We ran DFT-HSE06 on CaGeP2 [I-42d] and found that its computed min. direct gap is 2.32 eV.
We ran DFT-PBEsol on LiTi$_3$Al$_4$ [P4/mmm] and found that its calculated density is 3.45 g cm⁻³ and its density of states at the Fermi level is 0.71 per eV per atom.
When LiPbLaSe$_3$ [Imm2] is calculated with r²SCAN+rVV10, the lowest optical phonon frequency is -20 cm-1 and the ω$_{max}$(Γ) with LO–TO splitting is 238 cm-1.
We ran DFT-HSE06 on Sr$_2$HgWO$_6$ [C2/m] and found that its computed energy gap is 2.95 eV.
When K$_2$HfAs$_6$O$_{12}$ [P2$_1$/c] is calculated with DFT-r2SCAN, the enthalpy of formation is -1.79 eV per atom.
We ran DFT-HSE06 on TaF5 [C2/m] and found that its high-frequency dielectric constant ε$_∞$ is 1.84, its lowest optical phonon frequency at Γ is 17 cm-1 and its ω$_{max}$(Γ) with LO–TO splitting is 756 cm-1.
We ran r²SCAN, from the optical spectrum on Y$_2$Mg$_2$Ru [I4/mmm] (wavelength: 633, thickness: 10) and found that its intraband plasma frequency is 4.50 eV.
When LiNiH$_3$ [Pm-3m] is calculated with DFT-r2SCAN, the maximum phonon frequency ω$_{max}$ at the Gamma point (no NAC) is 1741 cm-1, the lowest optical phonon frequency is 220 cm-1 and the vibrational frequency of hydrogen moving in phase with its own copies is 1157 cm-1.
When Hg$_3$BeF$_4$ [I-4] is calculated with DFT-HSE06, the computed energy gap is 2.65 eV.
We ran DFT-r2SCAN on TiBi [P4/nmm] and found that its mean atomic volume is 25.2 Å3/atom.
When Li$_6$Co$_7$Al$_{16}$ [Fm-3m] is calculated with DFT-PBEsol, the magnetic moment is 0.00 μB per atom.
When GaAlSb2 [Pmc21] is calculated with r²SCAN+rVV10, the enthalpy of formation is -0.21 eV per atom.
When La$_3$Si$_2$O$_8$Cl [C2/c] is calculated with DFT-r2SCAN, the calculated density is 5.08 g cm⁻³, the formation energy with respect to competing phases is -11 meV/atom and the energy of cohesion is 6.73 eV per atom.
When ScZrCo [Fmmm] is calculated with DFT-r2SCAN, the site magnetic moment (max.) is 0.84 μ_B, the volume magnetization μ$_{0M}$ is 0.00 T, the magnitude of the spin polarization at the Fermi level is 0.0 % and the energy of the lowest non-ferromagnetic order relative to the ferromagnetic state is -26 meV per magnetic atom.
We ran DFT-PBEsol on Li$_2$BeSi [P6$_3$/mmc] and found that its intrinsic resistivity at 300 K is 19.3 μΩ·cm.
When LuSc$_2$Tc [P4/mmm] is calculated with r²SCAN+rVV10, the mean atomic volume is 21.9 Å3/atom.
When Ba$_2$AsI [R-3m] is calculated with DFT-HSE06, the computed min. direct gap is 1.81 eV.
We ran r²SCAN, from the Fermi surface on AuBrTe$_{2}$ [No. 63] and found that its average plasma frequency ω$_p$ is 1.44 eV.
When scheelite-type RbTcO4 [I41/a] is calculated with DFT-r2SCAN, the calculated density is 3.66 g cm⁻³, the formation energy with respect to competing phases is -154 meV/atom and the energy of cohesion is 4.91 eV per atom.
We ran r²SCAN+rVV10 on thallium arsenic selenide [R3m] and found that its magnetic moment is 0.00 μB per atom.
We ran DFT-HSE06 on SrCaCdO3 [C2/m] and found that its enthalpy of formation is -2.25 eV per atom.
We ran DFT-r2SCAN on lead bismuth oxyiodide [Cmcm] and found that its mean atomic volume is 22.9 Å3/atom.
We ran DFT-r2SCAN on CsLuGeO$_4$ [Pna2$_1$] and found that its high-frequency dielectric constant ε$_∞$ is 2.73, its lowest optical phonon frequency at Γ is -58 cm-1 and its ω$_{max}$(Γ) with LO–TO splitting is 919 cm-1.
We ran DFT-r2SCAN on Ra$_2$AuPb [Fm-3m] and found that its enthalpy of formation is -0.59 eV per atom.
We ran DFT-r2SCAN on La$_3$In$_4$Ge [I4/mcm] and found that its magnetic moment is 0.00 μB per atom.
We ran DFT-r2SCAN on LiTc$_2$Rh$_3$ [P-6m2] and found that its enthalpy of formation is -0.11 eV per atom.
When Li$_4$In$_2$H [Cmmm] is calculated with r²SCAN+rVV10, the magnetic moment is 0.00 μB per atom.
We ran DFT-r2SCAN on Mg$_2$NiPtSn$_2$ [P-4m2] and found that its hyperbolic bandwidth is 0.00 eV, its chroma in the L*a*b* color space is 11, its L* is 79, its CIELAB red–green component is 1, its b* value is 11 and its smallest principal plasma frequency ħω_p is 6.00 eV.
We ran DFT-r2SCAN on Nb$_3$In [Fm-3m] and found that its enthalpy of formation is 0.04 eV per atom.
We ran PBEsol, at 300 K with vibrations on Ca$_4$Pd$_7$Ge$_6$ [Im-3m] and found that its PBEsol volume at room temperature including vibrational effects is 18.08 Å3/atom.
When GaB$_2$P$_3$O$_{12}$ [C2] is calculated with DFT-r2SCAN, the lattice thermal conductivity along the most conductive direction at room temperature (BTE, r2SCAN) is 13.95 W/mK, the cutoff MFP giving half of the total lattice thermal conductivity at room temperature by the BTE with the r2SCAN meta-GGA is 36.4 nm, the isotope-pure κ$_{ph}$ at room temperature, averaged over directions (BTE, r2SCAN) is 11.54 W/mK and the four-phonon scattering fraction for heat-carrying modes at room temperature from the Boltzmann transport equation with r2SCAN is 17 %.
When BaCaSn [P4/nmm] is calculated with r²SCAN+rVV10, the magnetic moment is 0.00 μB per atom.